Computed values

r²SCAN+rVV10 run on α-cristobalite SiO2(101) with a surface chlorine density of 4.9 nm⁻², etch step (*O)2SiCl2 + HF(g) → (*O)SiCl2F + *OH (HF breaking the Si-O back bond; once the site has reacted with 1 HCl), 1.63 nm² surface cell (remark: charges from the smooth valence density) finished: summed Bader partial charge of the atoms supplied by the gas (transition state) = -0.10 e, Σq_Bader (gas-derived atoms, products adsorbed) = -0.16 e
r²SCAN+rVV10 run on clean monoclinic HfO2(-111), reaction ZnEt2 → ZnEt* + Et* (dissociative adsorption), 1.31 nm² supercell (remark: charges from the smooth valence density) finished: total Bader charge of the incoming gas-phase atoms at the transition state = 0.08 e, q_Bader of the atoms that came from the gas, with the products adsorbed = 0.09 e
r²SCAN+rVV10 run on non-crystalline InGaZnO4 with an adsorbate-free surface, reaction ZrCl4 → ZrCl3* + Cl* (dissociative adsorption), 1.16 nm² supercell (remark: one patch of a glass that a learned potential made; charges from the smooth valence density) finished: total Bader charge of the incoming gas-phase atoms at the transition state = 0.01 e, q_Bader of the atoms that came from the gas, with the products adsorbed = 0.04 e